DFT results

Crystal & Symmetry & Functional & Absolute value of the nuclear quadrupole coupling constant of gallium [MHz] & Highest-frequency Ga NQR line [MHz] \\
\hline
orthorhombic TbNiGa2 & Cmcm, #63 & r2SCAN & 27.4 & 13.7 \\